Calculated properties

monoclinic AlKGe₂O₆ [C2/c] / r2SCAN / mean electron mass 0.45 m_e